{"compound": "tetragonal Ti5Zn4Al(1 1 0) surface", "space_group": "P4/mmm", "system": "4.0 Å film", "method": "r²SCAN", "work function [eV]": 3.91}
{"compound": "tetragonal BaAgSn", "space_group": "P4/nmm", "system": "neutral antisite silver on the tin sublattice, 24-atom cell", "method": "HSE06", "density of states within about 0.4 eV of the Fermi level [states/eV per atom]": 0.451}
{"compound": "Hf3Ti4TaN8", "space_group": "R-3m", "system": "neutral Ti vacancy (site 2 of 2), 32-atom cell", "method": "HSE06", "density of states within about 0.4 eV of the Fermi level [states/eV per atom]": 0.267}
{"compound": "orthorhombic CsHg2InSe4", "space_group": "I222", "system": "substitutional gold on the mercury site, 1 in 8", "method": "PBEsol", "net spin moment of the cell [μB]": 0.998, "largest spin moment on one atom [μB]": 0.172}
{"compound": "rhombohedral Hf3WAl8", "space_group": "R3m", "system": "substitutional zinc on the aluminum site (site 2 of 4), 1 in 32", "method": "r²SCAN", "lattice constant a [Å]": 5.182, "lattice constant c [Å]": 25.31, "mean distance from the doped site to its 6 nearest neighbours [Å]": 2.571, "change in volume per atom [%]": -0.276}
{"compound": "trigonal ScAl2N3", "space_group": "P3m1", "system": "neutral vacancy on the aluminum sublattice (site 2 of 4), 48-atom cell", "method": "r²SCAN", "net spin moment of the cell [μB]": 3, "largest spin moment on one atom [μB]": 0.633}
{"compound": "monoclinic La2ScAlO6", "space_group": "P21/c", "system": "substitutional lutetium on the scandium site, 1 in 4", "method": "HISS", "calculated widest gap near the Fermi level [eV]": 6.746, "calculated gap between filled and empty levels [eV]": 6.746}
{"compound": "Hf2Se", "space_group": "P63/mmc", "system": "(0001) surface, 12.2 Å film", "method": "HSE06", "work function [eV]": 4.09}
{"compound": "Ca4BiTe2Br", "space_group": "Cccm", "method": "HSE06", "calculated band gap [eV]": 1.08}
{"compound": "tetragonal Sc3ZrSb2", "space_group": "P-4m2", "system": "neutral antisite zirconium on the scandium sublattice (5-fold site), 24-atom cell", "method": "r²SCAN", "mean outward shift of the defect site's first shell of neighbours [Å]": 0.005, "largest shift of a host atom [Å]": 0.046}
{"compound": "Pd8Al2Sb", "space_group": "C2/m", "system": "(100) surface, 6.6 Å film", "method": "HSE06", "density of states within about 0.2 eV of the Fermi level [states/eV per atom]": 0.306}
{"compound": "hexagonal Pd3In", "space_group": "P63/mmc", "system": "neutral vacancy on the palladium sublattice, 24-atom cell", "method": "r²SCAN", "mean outward shift of the defect site's first shell of neighbours [Å]": -0.030, "largest shift of a host atom [Å]": 0.052}
{"compound": "elpasolite Cs2NaYbCl6", "system": "substitutional calcium on the sodium site, 1 in 4", "method": "PBEsol", "mean distance from the doped site to its 6 nearest neighbours [Å]": 2.676}
{"compound": "rhombohedral SrCa2Zn2Si2", "space_group": "R-3m", "method": "PBEsol", "density of states within about 0.4 eV of the Fermi level [states/eV per atom]": 0.474}
{"compound": "monoclinic Sn3Si4C3", "space_group": "Cm", "system": "neutral vacancy on the tin sublattice (site 1 of 3), 30-atom cell, from the pure elements", "method": "LDA", "remark": "doubtful: it includes the strain energy of another functional's geometry", "defect formation energy [eV]": -0.89}
{"compound": "monoclinic W3Se5Te", "space_group": "Cm", "method": "MS0", "calculated band gap [eV]": 1.17}
{"compound": "monoclinic LaY3Au4Ge4", "space_group": "C2/m", "method": "PET-OMAD-S (machine-learned potential)", "shear modulus (Hill average) [GPa]": 41.79, "Young's modulus (Hill average) [GPa]": 108.8, "highest zone-centre vibration of the computed cell [cm⁻¹]": 220.7, "Poisson's ratio (Hill average)": 0.301, "longitudinal speed of sound in a polycrystal [km/s]": 3.903, "transverse speed of sound in a polycrystal [km/s]": 2.080}
{"compound": "VCr8", "space_group": "I4/mmm", "system": "(100) surface, 17.0 Å film", "method": "HSE06", "remark": "doubtful: it includes the strain energy of another functional's geometry", "surface energy [J/m2]": 4.17}
{"compound": "rhombohedral SrZrN2", "space_group": "R-3m", "system": "neutral vacancy on the strontium sublattice, 52-atom cell, from the pure elements", "method": "PBEsol", "remark": "doubtful", "defect formation energy [eV]": 4.14}
{"compound": "CaMgP2Se6", "system": "ultrathin sheet", "method": "AM05", "electron affinity [eV]": 3.93}
{"compound": "CaCuAuSiSe4", "space_group": "C2", "method": "PET-OMat-S+D3(BJ) (machine-learned potential)", "bulk modulus [GPa]": 42}
{"compound": "trigonal Hf2TaSnS8", "space_group": "P3m1", "system": "neutral vacancy on the sulfur sublattice (site 7 of 8), 48-atom cell, from the pure elements", "method": "rVV10", "defect formation energy [eV]": 4.21}
{"compound": "monoclinic LuO2(0 1 0) surface", "space_group": "C2/m", "system": "5.3 Å film", "method": "HSE06", "ionization energy [eV]": 4.76}
{"compound": "tetragonal TiCo8", "space_group": "I4/mmm", "method": "r²SCAN", "remark": "doubtful", "net moment [μB/atom]": 1.38}
{"compound": "orthorhombic Ba2Pd3AgIn4", "space_group": "C222", "system": "substitutional lead on the indium site (site 2 of 3), 1 in 12", "method": "PBEsol", "substitution energy [eV]": 0.19}
{"compound": "hexagonal PtPd(11-20) surface", "space_group": "P-6m2", "system": "9.5 Å film", "method": "LDA", "remark": "doubtful", "density of states within about 0.2 eV of the Fermi level [states/eV per atom]": 2.019}
{"compound": "Sc2In3AlN6", "space_group": "P31m", "method": "PBEsol", "shear modulus (Hill average) [GPa]": 54.78, "Young's modulus (Hill average) [GPa]": 146.4, "elastic constant C11 [GPa]": 234.1, "elastic constant C12 [GPa]": 126.1}
{"compound": "tetragonal Sc5Ru4Au(1 1 0) surface", "space_group": "P4/mmm", "system": "9.1 Å film", "method": "HSE06", "remark": "doubtful: it includes the strain energy of another functional's geometry", "surface energy [J/m2]": 1.97}
{"compound": "MoAl5", "space_group": "P6322", "system": "Zr substituting for Mo, 1 in 8", "method": "HSE06", "density of states within about 0.4 eV of the Fermi level [states/eV per atom]": 0.159}
{"compound": "monoclinic Sc3In2Se6(0 1 0) surface", "space_group": "C2/m", "system": "11.5 Å film", "method": "r2SCAN+SOC", "calculated band gap [eV]": 0.00}
{"compound": "tetragonal KAgSe", "space_group": "P4/nmm", "system": "neutral vacancy on the potassium sublattice, 24-atom cell, from the pure elements", "method": "PBEsol", "defect formation energy [eV]": 2.08}
{"compound": "tetragonal NaAlSe2", "space_group": "I4/mcm", "method": "HSE06", "calculated smallest direct gap [eV]": 3.506}